DFT results

two-atom system of uncharged C and Nb in free space, lowest electronic state found, relative to the separate atoms | scalar-relativistic PBE0 (remark: not checked against measurements) | pair interaction energy at an interatomic distance of 0.9 Å 59.35 eV | pair interaction energy at an interatomic distance of 1 Å 32.47 eV | pair interaction energy at an interatomic distance of 1.1 Å 16.10 eV | pair interaction energy at an interatomic distance of 1.2 Å 6.450 eV | pair interaction energy at an interatomic distance of 1.3 Å 0.788 eV | pair interaction energy at an interatomic distance of 1.4 Å -2.456 eV
Si2ON2 (space group Cmc2_1), W replacing Si (W_{Si}) | r2SCAN (remark: this charge state isn't settled) | nearest-neighbour distance d_NN of W (neighbour: O), charge -2 1.75 Å | off-center displacement of W (charge state -2) 0.77 Å | nearest-neighbour distance d_NN of W (neighbour: O), charge -3 1.95 Å | off-center displacement of W (charge state -3) 0.74 Å
a-In-Zn-O (cation ratio In:Zn = 2:1), Zn atom (bonded to 4 O; 3.42 Å from the defect) at an O vacancy holding one H (charge +1; as H on metal; the missing O was bonded to 2 In and 2 Zn; nearest metals In at 2.1 Å, Zn at 2.2 Å, Zn at 2.6 Å, In at 2.6 Å and Zn at 3.3 Å) | LAK on r2SCAN geometries (remark: such values missed their lab check; a learned potential made the glass) | ⁶⁷Zn quadrupole coupling constant (C_Q) 32.1 MHz
a-InGaZnO4 (cooling rate 270 K/ps), O atom (bonded to 1 In, 1 Ga and 1 Zn; 3.57 Å from the defect) at an O vacancy (charge +2; the missing O was bonded to 2 In and 1 Ga; nearest metals In at 2.6 Å, In at 2.6 Å, Zn at 2.8 Å, In at 2.9 Å and Ga at 3.1 Å) | LAK on r2SCAN geometries (remark: such values missed their lab check; a learned potential made the glass) | ¹⁷O C_Q 6.05 MHz
gas-phase reaction [GaMe2(OEt)]2 → 2 GaMe2(OEt) | a collision-limit estimate on ωB97M-V//PBE0-D3(BJ) (remark: not checked against measurements) | log10 of an upper bound on the high-pressure rate constant in s⁻¹ at 200 °C -0.5 | log10 of an upper bound on the high-pressure rate constant in s⁻¹ at 300 °C 3.1 | log10 of an upper bound on the high-pressure rate constant in s⁻¹ at 400 °C 5.6
wurtzite GaN containing 41.7 at.% lutetium relative to total cations, stress-free, one quasi-random Ga28Lu20N48 cell, lowest unconstrained path found for polarization reversal in 48 formula units | PBEsol (remark: not checked against measurements) | polarisation switching barrier 64.5 meV per formula unit
amorphous Zn2SiO4, reaction Si-O + H2O → Si-OH + H-O of one molecule with one Si-O bond, at one 1.62 Å bond picked as typical, with the attacked Si bonded to 4 O, and the leaving O to 1 Si and 2 Zn at angles of 120° and 141° to the bond | r2SCAN+rVV10 (remark: not checked against measurements; a learned potential made the glass; other bonds change too; the search is unsure in glasses with a metal) | encounter complex energy relative to the infinitely separated molecule and glass 0.11 eV
removal of SiH3 from gaseous SiH3SiH to leave SiH | B2GP-PLYP-D3(BJ)//ωB97X-D3(BJ) (remark: not checked against measurements) | bond dissociation energy at 0 K 2.57 eV
the reaction (Cp)* → cyclo[CCHCHCHCH]* + H* on Si-terminated C49-TiSi2(021) (axes a < c < b) | r2SCAN+rVV10//rev-vdW-DF2 (remark: not checked against measurements) | ΔE of reaction with adsorbates at infinite separation -0.32 eV
oxygen interstitial in a-Ga2O3, charge -2, as an oxide ion, with O bonded to Ga at 1.85 Å, Ga at 1.91 Å, Ga at 1.94 Å | r2SCAN (remark: a learned potential made the glass) | harmonic wavenumber of the highest localised defect vibration (host immobilised) 659 cm⁻¹ | Bader charge on that O atom -1.32 e
Hf0.5Zr0.5O2 (polar orthorhombic, Pca2_1) co-doped with La on 6.25% and Ge on 3.12% of cation sites, with charge-compensating vacancies on 1.56% of the O sublattice, stress-free, one quasi-random Zr15Hf14La2GeO63 cell | r2SCAN+rVV10 | effective coordination of Ge atoms 4.9 | mean bond length at Ge sites 1.863 Å | effective coordination of O atoms 3.2 | mean bond length at O sites 2.127 Å
hydroxylated α-Al2O3(0001) surface with 15.3 bridging OH groups per nm², surface O atom (bonded to H and 2 Al, and to Hf of the adsorbate; donating an H bond to O; level with the adsorbate-free surface's top heavy atom) beside the adsorbed product of the step O-Hf(NEtMe)3* + H2O → O-Hf(NEtMe)2(OH)* + HNEtMe (earlier: Hf(NEtMe)4 binds at O-H and loses NEtMe as HNEtMe), coverage 0.73 per nm² | HSE06 ΔSCF on r2SCAN+rVV10 geometries (remark: its lab check passed, but had no case like this; the product may have lower forms) | O 1s XPS binding energy referred to the vacuum level of the surface before adsorption and calibrated to a single measured peak 535.93 eV | XPS chemical shift of O 1s from the substrate component 1.77 eV
bare Pt(111), reaction RuO4 → RuO3* + O* (dissociative adsorption), 1.07 nm² cell | r2SCAN+rVV10 (remark: its electronic state is in doubt) | zero-point vibrational contribution to the energy of the activated complex, relative to the separated reactants -0.03 eV | difference in zero-point energy between the product and the separated reactants (product minus reactants) 0.00 eV
reaction SiN(CH3)2* + H* → HN(CH3)2* + Si* on Si-terminated hexagonal MoSi2(10-11) | rev-vdW-DF2 (remark: the saddle is only one stage's, and another may be higher; DFT didn't follow the whole path) | length of the breaking N-Si bond in the transition state 3.04 Å | N-H separation at the saddle point for the nascent bond 1.02 Å | transition-state imaginary-mode wavenumber with immobile slab atoms, sign dropped 58 cm⁻¹ | net adsorbate charge at the transition state from Bader analysis 0.11 e | zero-point vibrational energy correction to the forward reaction barrier 0.11 eV
cubic Y2O3 (space group Ia-3), N replacing O (N_{O}), charge 0, spin 1/2, about C1 symmetry, nucleus: O with 4 Y at 2.26 to 2.33 Å, 3.04 Å from the atom with the most spin | r2SCAN on HSE06 geometries | ¹⁷O quadrupolar coupling constant C_Q 0.77 MHz | atomic spin population (Voronoi partitioning) 0.032 electrons
amorphous MoO3 with 4.1 × 10¹⁴ OH/cm² (model of Mo native oxide), reaction O-H* + Ru(tmm)(CO)3 → O-Ru(CO)3(tmm·H)* (Ru(tmm)(CO)3 = tricarbonyl(trimethylenemethane)ruthenium) at a full inhibitor layer of 3-hexyne (bound by hexyne + H* → C6H11*; 2.7 per nm²), 1.46 nm² cell, gas at 10 Pa | transition-state theory on HSE06-D3(BJ)//r2SCAN+rVV10 (remark: not checked against measurements; a structure isn't fully relaxed; from a constrained structure, not a true saddle; one patch of a glass that a learned potential made; the product can fall back, so it assumes a further step that takes 1 s; with estimated vibrations) | log10(r_net / s⁻¹) per site at 150 °C, competing reactions neglected -20.5 | log10(r_net / s⁻¹) per site at 250 °C, competing reactions neglected -19.2 | log10(r_net / s⁻¹) per site at 350 °C, competing reactions neglected -18.2
the product complex of the gas-phase ligand exchange Rh(Me-amd)(CO)2 + AlH3 → RhH(CO)2 + AlH2(Me-amd), singlet; Me-amd: N,N'-dimethylacetamidinate | r2SCAN-D4//ωB97X-D3(BJ) (remark: not checked against measurements) | 298 K enthalpy referenced to the isolated reactants -246.9 kJ/mol
gaseous SiMe(CF3), name: methyl(trifluoromethyl)silicon | binary-encounter-Bethe (BEB) theory on Hartree-Fock orbitals with an ωB97M-V threshold (remark: not checked against measurements) | electron-impact TICS at 10 eV 0.125 Å² | electron-impact TICS at 12 eV 0.535 Å² | electron-impact TICS at 15 eV 1.20 Å² | electron-impact TICS at 20 eV 2.74 Å² | electron-impact TICS at 30 eV 5.81 Å² | electron-impact TICS at 50 eV 8.79 Å²
Sn4As3 (space group R-3m), r2SCAN structure | r2SCAN (remark: without dispersion, so weakly bound layers or chains may lie too far apart) | average Fermi velocity 9.60 ×10⁵ m/s
Al3Sc (space group Pm-3m), free-standing 3.07 nm thick (111) film, 13 atomic layers, with 3.5 N atoms/nm² adsorbed in an ordered layer on the top face, 300 K, current along [1-21] | r2SCAN (remark: not checked against measurements) | Sharvin conductance per width G_Sh/W at a Fermi-level offset of -0.2 eV 14.2 G₀/nm | Sharvin conductance per width G_Sh/W at a Fermi-level offset of -0.1 eV 13.8 G₀/nm | Sharvin conductance per width G_Sh/W at a Fermi-level offset of +0.1 eV 13.3 G₀/nm | Sharvin conductance per width G_Sh/W at a Fermi-level offset of +0.2 eV 13.0 G₀/nm
bare W(110), reaction [C4H7O]* + Hf(NMe2)4 → NMe2* + [C4H7O]Hf(NMe2)3* (Hf(NMe2)4 = tetrakis(dimethylamido)hafnium) at a full inhibitor layer of butanal (bound by butanal → C4H7O* + ½ H2; 4.0 per nm²), less one molecule per cell,, 1.48 nm² cell | r2SCAN+rVV10 | reacting Hf-O distance at the transition state 2.26 Å | reacting Hf-N distance at the transition state 2.43 Å | reacting N-W distance at the transition state 2.56 Å | reacting O-W distance at the transition state 2.24 Å
an extra Ga atom in amorphous SiOₓ with x = 1.5, charge +1, Fermi level at mid-gap, mean over cells' lowest sites | PBEsol on r2SCAN geometries (remark: not checked against measurements; the glass is a bond-switching model) | E_sol (ref. bulk Ga) 1.68 eV | solution energy (atomic Ga reference) -1.38 eV
reaction TiF2(OH)(g) + e⁻ → TiF2(g) + OH⁻(g) | B2GP-PLYP-D3(BJ)//ωB97X-D3(BJ) (remark: not checked against measurements) | minimum energy thermochemically required for the reaction at 0 K 3.44 eV
c-Si, Se-B pair (Se_{Si}–B_{Si}), charge +1, C3v symmetry | HSE06 at r2SCAN's lattice | average B–Si bond length (3 bonds of the defect B, 64-site supercell) 2.084 Å